DFT results

rev-vdW-DF2 run on NO adsorbed on Al-terminated NiAl(100) (remark: this method missed its lab check on binding energies) finished: harmonic free energy of adsorption at 10 Pa (200 °C) = -2.73 eV, harmonic free energy of adsorption at 10 Pa (300 °C) = -2.47 eV, harmonic free energy of adsorption at 10 Pa (400 °C) = -2.21 eV
LAK on r2SCAN geometries run on Sn-substituted InAs (F-43m, 1.56% Sn occupancy on the As site, 2.8×10²⁰ cm⁻³), periodic doping, neutral charge state, lattice vectors held at pristine r2SCAN+rVV10 values, SOC off (remark: not checked against measurements; its carriers are neither clearly free nor bound; the valence band edge is ill-defined) finished: shift on doping of the lowest level into which the valence band edge splits (minority spin) = -0.190 eV, spectral weight of the lowest level into which the valence band edge splits (minority spin) = 37 %, shift on doping of the second-lowest level into which the valence band edge splits (minority spin) = 0.189 eV, spectral weight of the second-lowest level into which the valence band edge splits (minority spin) = 62 %
r²SCAN run on amorphous ternary oxide containing indium and zinc in a mole ratio of 1 to 5, O atom (bonded to 1 In and 3 Zn; 3.61 Å from the defect) at interstitial H (charge -1; as a hydroxyl; nearest metals Zn at 2.4 Å, Zn at 2.4 Å, Zn at 2.7 Å, Zn at 2.7 Å and Zn at 3.0 Å) (remark: such values missed their lab check; a learned potential made the glass; it may ionize in a larger cell; metals trap two of the electrons, and in HSE06 such forms are almost never as stable as charge +1; includes a lasting rearrangement of the glass) finished: quadrupole coupling C_Q of ¹⁷O = 2.68 MHz, field-gradient asymmetry η = 0.40
r2SCAN on r2SCAN+rVV10 geometries run on bare TiN(100), Cl atom (bonded to W) of intact adsorbed WCl5, coverage 0.86 per nm² finished: Bader charge of Cl (ground state) = -0.57 e
r2SCAN-D4/SMD//B3LYP-D4 run on Si-O bond-breaking step in the wet etch of Si(CH3)(OH)2-OSi(OH)3 (cluster model of an organosilicate low-k dielectric) by aqueous HF2⁻ with NH4⁺, 3 additional explicit water molecules, 1 M preassociated etchant, associative pathway (remark: this method missed its lab check) finished: Gibbs energy of the third intermediate relative to the separated reactants (adduct, 25 °C) = 40.6 kJ/mol, Gibbs energy of the product complex relative to the separated reactants (25 °C) = -1.6 kJ/mol
HSE06 on r2SCAN geometries run on amorphous ternary oxide containing indium and zinc in a mole ratio of 1 to 2, Zn atom (with a share of the trapped electrons; neighbours O at 2.03, 2.09 and 2.11 Å; nearest metal Zn at 2.42 Å; 4.84 Å from the defect) at an O vacancy holding one H (charge -1; as H on metal; the missing O was bonded to 3 In and 2 Zn; nearest metals In at 1.8 Å, Zn at 2.1 Å, In at 2.3 Å, In at 2.8 Å and Zn at 2.9 Å) (remark: such values missed their lab check; a learned potential made the glass; it may ionize in a larger cell; metals trap two of the electrons, and in HSE06 such forms are almost never as stable as charge +1) finished: quadrupole coupling C_Q of ⁶⁷Zn = 17.1 MHz, field-gradient asymmetry η = 0.73
r²SCAN run on hexagonal molybdenum phosphide [P-6m2], unsupported (11-20) film with a thickness of 1.13 nm, made, thickness: 7 atomic layers, top-side adsorbate: ordered N at 5.6 atoms/nm², temperature: 300 K, transport direction: [0001], partitioning: atomic-sphere projection (remark: magnetic here, unlike the bulk, perhaps spuriously; functionals differ widely on its moments) finished: share of the ballistic conductance (on the adsorbed N) = 1.5 %, share of the ballistic conductance (layer 1 from the top, Mo/P) = 18.3 %, share of the ballistic conductance (layer 2 from the top, Mo/P) = 11.7 %, share of the ballistic conductance (layer 3 from the top, Mo/P) = 13.7 %, share of the ballistic conductance (layer 4 from the top, Mo/P) = 12.4 %, share of the ballistic conductance (layer 5 from the top, Mo/P) = 11.5 %
PBEsol on rescaled r2SCAN geometries run on additional Cl atom in a-Mo2C, average over simulation cells, zero-point energy not included (remark: not checked against measurements; an unconverged hop may be higher; for H in metallic glasses such barriers are mostly above the measured ones; a learned potential made the glass) finished: activation energy of permeation (per atom, from Cl2 gas) = 3.93 eV
r²SCAN run on orthorhombic molybdenum mononitride [Pnma], vacancy-assisted Be migration, replacing molybdenum, paired with a molybdenum vacancy, axes b < c < a, rich limits from the pure elements or spontaneous vacancy formation, competing compounds not considered (remark: this method missed its lab check; the perfect host can distort, which makes this less sure; a structure wasn't relaxed in its final electronic state; diffusion in real samples may be far faster) finished: activation energy of diffusion with equilibrium vacancies (Mo-rich) = 2.94 eV, activation energy of diffusion with equilibrium vacancies (N-rich) = 1.91 eV
r2SCAN with HSE06 band edges run on hexagonal lanthana, Al incorporated on the La sublattice (remark: r2SCAN misplaces the host's 4f levels; the host's gap may be too narrow; the carriers probably lie mostly on the host's atoms) finished: transition level above valence band (0/-1) = 4.74 eV, transition level below conduction band (0/-1) = 0.55 eV
r2SCAN+rVV10 run on a shorted capacitor of wurtzite AlN (0001) between Pt(111) electrodes, 8 cation planes thick, fcc Pt strained to fit the film, abrupt single-domain model, with 1 N added for each outermost cation at its top interface, polarized toward the top interface, planes counted from the interface that the polarization points away from (remark: not checked against measurements; an electrode reconstructed) finished: mean cation Bader charge in cation plane 7 = 2.40 e, mean cation Bader charge in cation plane 8 = 2.40 e
ωB97X-D3(BJ) run on activated complex through which H2S oxidatively adds to RhCl(PF3) in the gas phase to yield RhH(SH)Cl(PF3), reaction path with spin multiplicity 1 finished: magnitude of the imaginary frequency = 439 cm-1, total Hirshfeld charge on the first reactant's atoms = 0.05 e
rev-vdW-DF2 run on Al(CH3)3 adsorbed on Al-terminated RuAl(100) precovered with 2.5 Me-amd per nm², 1.61 nm² cell, Me-amd: N,N'-dimethylacetamidinate finished: shortest bond from adsorbate Al to surface Al = 2.60 Å, shortest bond from adsorbate Al to surface Ru = 2.63 Å, shortest bond from adsorbate C to surface Al = 2.30 Å, longest Al-C bond length within the adsorbate = 2.13 Å
ωB97X-D3(BJ) run on gaseous MoF5(NiPr2), name: (diisopropylamido)pentafluoromolybdenum finished: largest F-Mo-N angle = 174 degrees
ωB97M-V//ωB97X-D3(BJ) run on the gas-phase protolysis ZrCl4 + CH3CH2OH → Zr(CH3CH2O)Cl3 + HCl finished: Eckart tunneling factor at the highest transition state (100 °C) = 1, Eckart tunneling factor at the highest transition state (200 °C) = 1, Eckart tunneling factor at the highest transition state (300 °C) = 1, Eckart tunneling factor at the highest transition state (400 °C) = 1
harmonic transition-state theory on RPBE//rev-vdW-DF2 run on NH3* + I* → NH2* + HI* step on Sc/Si-terminated ScSi(010) in the c < a < b axis setting (remark: a lower path, on which other bonds change too, may exist) finished: log10 of the forward rate constant in s⁻¹ (200 °C, per site at unit coverages) = -9.1, log10 of the forward rate constant in s⁻¹ (300 °C, per site at unit coverages) = -5.3, log10 of the forward rate constant in s⁻¹ (400 °C, per site at unit coverages) = -2.5, log10 of the backward rate constant in s⁻¹ (300 °C, per site at unit coverages) = 10.2
r2SCAN+rVV10//rev-vdW-DF2 run on reaction Mo(acac)3* + O* → Mo(CH3C(O)CC(CH3)O)(acac)2* + OH* on Mo(110) precovered with 6.8 O per nm², 1.75 nm² cell, acac: acetylacetonate (remark: the same calculation in rev-vdW-DF2 missed its lab check on clean surfaces' barriers; close to its periodic image, so may depend on the cell's size) finished: activation barrier from the separately adsorbed reactants = 2.30 eV
PBEsol on r2SCAN+rVV10 geometries run on Ruddlesden-Popper phase Sr5Ti4O13 with 1 K-for-Sr and 1 Ta-for-Ti substitutions per 2 formula units, most stable ordering found, fully relaxed to zero stress, space group C2, a ≤ b in the undistorted Ruddlesden-Popper cell (remark: not checked against measurements) finished: mean Born effective charge of Sr along a = 2.48 e, mean Born effective charge of Sr along b = 2.48 e, mean Born effective charge of Sr along c = 2.63 e, mean Born effective charge of K along a = 1.10 e, mean Born effective charge of K along b = 1.11 e, mean Born effective charge of K along c = 1.48 e
LAK on r2SCAN geometries run on P-4m2 phase of Si3Ge with bismuth substituted for 3.12% of its germanium atoms (3.8×10²⁰ dopants per cm³), ordered alloy, neutral dopants in a periodic supercell, undoped r2SCAN lattice parameters, without SOC (remark: not checked against measurements; the Fermi level is uncertain; the sampled k-points may miss some valleys) finished: Fermi level above the conduction band edge = 0.299 eV
LAK on r2SCAN geometries run on In-Ga-Zn oxide (amorphous, 2:3:1 metal atomic ratio), O vacancy with one H 4.0 Å away (charge 0; as H on metal; the missing O was bonded to 2 In and 2 Ga; the metals nearest to the vacant site are In at 1.7 Å, Zn at 1.8 Å, Ga at 2.2 Å, Ga at 3.2 Å and Ga at 3.6 Å) (remark: not checked against measurements; a learned potential made the glass; it may ionize in a larger cell; this form is never the stable one in HSE06) finished: standard deviation of the whole ESR pattern from In, Ga and H hyperfine splittings = 171.3 mT, standard deviation of the whole ESR pattern from In, Ga and H hyperfine splittings (without the nucleus that adds most) = 27.6 mT, participation ratio of the spin (as a share of a cell of about 170 atoms) = 0.050
r2SCAN ΔSCF on r2SCAN+rVV10 geometries run on pristine GaN (10-10) facet, Cl atom (bonded to Si, and to Ga of the surface; Cl-Si 2.13 Å, Cl-surface Ga 2.53 Å; one of 2 alike) of intact adsorbed Si2Cl6, θ = 1.01 nm⁻² (remark: not checked against measurements; partly dissociated, with a bond stretched by over 18%; at best metastable, as a reacted form is lower) finished: core-level Cl 2p3/2 binding-energy shift (relative to Cl bonded to Si in gaseous Si2Cl6) = -1.07 eV, initial-state part of the Cl 2p3/2 shift (relative to Cl bonded to Si in gaseous Si2Cl6) = 0.60 eV, final-state (screening) part of the Cl 2p3/2 shift (relative to Cl bonded to Si in gaseous Si2Cl6) = -1.67 eV
RPBE//r2SCAN+rVV10 run on MgF2(110), reaction Mg(C2H5)2* → Mg vacancy + Mg(C2H5)2(g) at a top Mg atom (originally bonded to 5 F), 1.58 nm² cell (remark: not checked against measurements) finished: desorption energy of the etch product = 0.69 eV
GGA-PBEsol run on hydroxylated m-HfO2(-111) (2.3 terminal OH and 2.3 μ-OH per nm²), band of the Hf-O stretch of OH bonded to Hf and Zn (one mode per cell) at the reacting site after the step O-H* + ZnEt2 → O-ZnEt* + C2H6, A_cell = 1.3 nm² (remark: such values missed their lab check in r2SCAN+rVV10; the product may have lower forms) finished: harmonic wavenumber = 468 cm-1
rev-vdW-DF2 run on amorphous SiO2 with 4.1 OH per nm², band of the bend of CH bonded to two C and Ru (the 4th highest in wavenumber of 4 such; 6 modes per cell) at the reacting site before the step O-H* + O-Ru(C5H5)* → (O)2Ru* + CpH (earlier: RuCp2 binds at O-H and loses Cp as CpH), 1.5 nm² cell (remark: not checked against measurements; one small patch, and a learned potential made the glass) finished: infrared intensity (per cell, field normal to the surface) = 22 km/mol